- reaction H3PO4 + Zr(OH)3(OZrF(OH)2) → ZrF(OH)2(OP(O)(OH)2) + Zr(OH)4 in water, 1 M in pure H2O, no dissociation, no explicit solvent waters: PBE0-D3(BJ)/SMD//B3LYP-D4 (remark: checked against only a few measurements) free-energy change ΔG from reactants to products at 25 °C -11.9 kJ/mol
- aqueous reaction with reactants H2O2 and GeH(GeH3)(SiH3)2 and products H2O and Ge(OH)(GeH3)(SiH3)2, 1 M in pure H2O, no dissociation, no explicit solvent waters: r2SCAN-D4/SMD//B3LYP-D4 (remark: checked against only a few measurements) free-energy change ΔG from reactants to products at 25 °C -340.7 kJ/mol
- aqueous reaction with reactants HF and HfF3(NH2) and products NH3 and HfF4, 1 M in pure H2O, no dissociation, no explicit solvent waters: LC-ωPBE-D3(BJ)/SMD//B3LYP-D4 (remark: checked against only a few measurements; the continuum hydrates HF too weakly) free-energy change ΔG from reactants to products at 25 °C -116.7 kJ/mol
- aqueous reaction with reactants SiH2(CH3)2 and HF and products SiHF(CH3)2 and H2, 1 M in pure H2O, no dissociation, no explicit solvent waters: ωB97M-V/SMD//B3LYP-D4 (remark: checked against only a few measurements; the continuum hydrates HF too weakly) free-energy change ΔG from reactants to products at 25 °C -113.7 kJ/mol, ΔE_rxn (electronic) -109.2 kJ/mol
- aqueous reaction S(O)2(OH)(OOH) + H16OSi10 (SMILES O[SiH]1[SiH]2[SiH2][SiH]3[SiH2][SiH]([SiH2]2)[SiH2][SiH]1[SiH2]3) → H2SO4 + H16O2Si10 (SMILES O[SiH]1O[SiH]2[SiH2][SiH]3[SiH2][SiH]([SiH2]2)[SiH2][SiH]1[SiH2]3), 1 M in pure H2O, no dissociation, no explicit solvent waters: PBE0-D3(BJ)/SMD//B3LYP-D4 (remark: checked against only a few measurements) free-energy change ΔG from reactants to products at 25 °C -494.2 kJ/mol
- the aqueous reaction NH2OH + SiH(GeH3)3 → Si(GeH3)3(ONH2) + H2, undissociated molecules at 1 mol/L in pure water, no explicit solvent: PBE0-D3(BJ)/SMD//B3LYP-D4 (remark: checked against only a few measurements) free-energy change ΔG from reactants to products at 25 °C -23.3 kJ/mol
- aqueous reaction with reactants H2O and Si(OH)2(CF3)(OSiH3) and products SiH3(OH) and Si(OH)3(CF3), 1 M in pure H2O, no dissociation, no explicit solvent waters: PBE0-D3(BJ)/SMD//B3LYP-D4 (remark: checked against only a few measurements) free-energy change ΔG from reactants to products at 25 °C 3.3 kJ/mol
- the aqueous reaction H3PO4 + Cd(OH)(SH)(H2O)2 → P(O)(OH)2(OCd(OH)(H2O)2) + H2S, undissociated molecules at 1 mol/L in pure water, no explicit solvent: r2SCAN-D4/SMD//B3LYP-D4 (remark: checked against only a few measurements) free-energy change ΔG from reactants to products at 25 °C -7.9 kJ/mol
- aqueous reaction with reactants SiH3(NH2) and H2O and products SiH2(OH)(NH2) and H2, 1 M in pure H2O, no dissociation, no explicit solvent waters: DLPNO-CCSD(T)/CBS//B3LYP-D4 plus ωB97M-V/SMD solvation (remark: checked against only a few measurements) free-energy change ΔG from reactants to products at 25 °C -80.6 kJ/mol
- aqueous reaction H2O + C6H8O3Si (SMILES O[Si](O)(O)c1ccccc1) → Si(OH)4 + C6H6 (SMILES c1ccccc1), 1 M in pure H2O, no dissociation, no explicit solvent waters: r2SCAN-D4/SMD//B3LYP-D4 (remark: checked against only a few measurements) free-energy change ΔG from reactants to products at 25 °C -112.6 kJ/mol
- aqueous reaction with reactants Si(OH)2(CH3)(OSiH3) and H2O2 and products Si(OH)2(OCH3)(OSiH3) and H2O, 1 M in pure H2O, no dissociation, no explicit solvent waters: DLPNO-CCSD(T)/CBS//B3LYP-D4 plus ωB97M-V/SMD solvation (remark: checked against only a few measurements) free-energy change ΔG from reactants to products at 25 °C -336.6 kJ/mol
- aqueous reaction H15FSi10 (SMILES F[SiH]1[SiH]2[SiH2][SiH]3[SiH2][SiH]([SiH2]2)[SiH2][SiH]1[SiH2]3) + NH2OH → H18FNOSi10 (SMILES NO[SiH](F)[SiH]1[SiH2][SiH]2[SiH2][SiH2][SiH2][SiH]([SiH2]2)[SiH2]1), 1 M in pure H2O, no dissociation, no explicit solvent waters: ωB97M-V/C-PCM//B3LYP-D4 (remark: checked against only a few measurements) free-energy change ΔG from reactants to products at 25 °C -55.7 kJ/mol
- aqueous reaction with reactants HF and SiH2F(SiH3) and products SiHF2(SiH3) and H2, 1 M in pure H2O, no dissociation, no explicit solvent waters: r2SCAN-D4/SMD//B3LYP-D4 (remark: checked against only a few measurements; the continuum hydrates HF too weakly) free-energy change ΔG from reactants to products at 25 °C -114.7 kJ/mol
- aqueous reaction with reactants HF and GeF(OH)(SiH3)2 and products GeF2(OH)(SiH3) and SiH4, 1 M in pure H2O, no dissociation, no explicit solvent waters: r2SCAN-D4/SMD//B3LYP-D4 (remark: checked against only a few measurements; the continuum hydrates HF too weakly) free-energy change ΔG from reactants to products at 25 °C -66.9 kJ/mol
- aqueous reaction with reactants SiF(SiH3)3 and S(O)2(OH)(OOH) and products SiF(SiH3)2(OSiH3) and H2SO4, 1 M in pure H2O, no dissociation, no explicit solvent waters: r2SCAN-D4/SMD//B3LYP-D4 (remark: checked against only a few measurements) free-energy change ΔG from reactants to products at 25 °C -519.3 kJ/mol
- aqueous reaction with reactants HF and GeF(OH)(GeH3)2 and products GeH4 and GeF2(OH)(GeH3), 1 M in pure H2O, no dissociation, no explicit solvent waters: ωB97M-V/SMD//B3LYP-D4 (remark: checked against only a few measurements; the continuum hydrates HF too weakly) free-energy change ΔG from reactants to products at 25 °C -52.9 kJ/mol, ΔE_rxn (electronic) -40.6 kJ/mol
- aqueous reaction with reactants H2O2 and Ge(GeH3)(OGeH3)3 and products H2O and Ge(OGeH3)4, 1 M in pure H2O, no dissociation, no explicit solvent waters: ωB97M-V/C-PCM//B3LYP-D4 (remark: checked against only a few measurements) free-energy change ΔG from reactants to products at 25 °C -366.8 kJ/mol
- aqueous reaction with reactants H2O and GeH(GeH3)(SiH3)2 and products H2 and Ge(OH)(GeH3)(SiH3)2, 1 M in pure H2O, no dissociation, no explicit solvent waters: ωB97M-V/SMD//B3LYP-D4 (remark: checked against only a few measurements) free-energy change ΔG from reactants to products at 25 °C 13.6 kJ/mol, ΔE_rxn (electronic) 28.0 kJ/mol
- aqueous reaction with reactants H2O2 and SiF(OH)2(CH2SiH3) and products H2O and SiF(OH)2(OCH2SiH3), 1 M in pure H2O, no dissociation, no explicit solvent waters: LC-ωPBE-D3(BJ)/SMD//B3LYP-D4 (remark: checked against only a few measurements) free-energy change ΔG from reactants to products at 25 °C -296.1 kJ/mol
- the aqueous reaction CH3C(O)OOH + H16Ge10O2 (SMILES [OH][Ge]1([OH])[GeH]2[GeH2][GeH]3[GeH2][GeH]([GeH2]2)[GeH2][GeH]1[GeH2]3) → CH3COOH + H16Ge10O3 (SMILES [OH][Ge]1([OH])[O][GeH]2[GeH2][GeH]3[GeH2][GeH]([GeH2]2)[GeH2][GeH]1[GeH2]3), undissociated molecules at 1 mol/L in pure water, no explicit solvent: LC-ωPBE-D3(BJ)/SMD//B3LYP-D4 (remark: checked against only a few measurements) free-energy change ΔG from reactants to products at 25 °C -362.4 kJ/mol
- aqueous reaction NH2OH + H16Si10 (SMILES [SiH2]1[SiH]2[SiH2][SiH]3[SiH2][SiH]1[SiH2][SiH]([SiH2]2)[SiH2]3) → H19NOSi10 (SMILES NO[SiH2][SiH]1[SiH2][SiH]2[SiH2][SiH2][SiH2][SiH]([SiH2]1)[SiH2]2), 1 M in pure H2O, no dissociation, no explicit solvent waters: DLPNO-CCSD(T)/CBS//B3LYP-D4 plus ωB97M-V/SMD solvation (remark: checked against only a few measurements) free-energy change ΔG from reactants to products at 25 °C -15.1 kJ/mol
- aqueous reaction with reactants H2O2 and Ge(OH)(SiH3)3 and products H2O and Ge(OOH)(SiH3)3, 1 M in pure H2O, no dissociation, no explicit solvent waters: LC-ωPBE-D3(BJ)/SMD//B3LYP-D4 (remark: checked against only a few measurements) free-energy change ΔG from reactants to products at 25 °C 6.6 kJ/mol
- reaction in water from reactants Si(CH3)3(NHSiF3) and H3PO4 to products Si(CH3)3(NH2) and SiF3(OP(O)(OH)2), 1 M in pure H2O, no dissociation, no explicit solvent waters: DLPNO-CCSD(T)/CBS//B3LYP-D4 plus ωB97M-V/SMD solvation (remark: checked against only a few measurements) free-energy change ΔG from reactants to products at 25 °C 1.3 kJ/mol
- aqueous reaction with reactants CH3C(O)OOH and SiF3(SiF3) and products CH3COOH and SiF3(OSiF3), 1 M in pure H2O, no dissociation, no explicit solvent waters: PBE0-D3(BJ)/SMD//B3LYP-D4 (remark: checked against only a few measurements) free-energy change ΔG from reactants to products at 25 °C -562.0 kJ/mol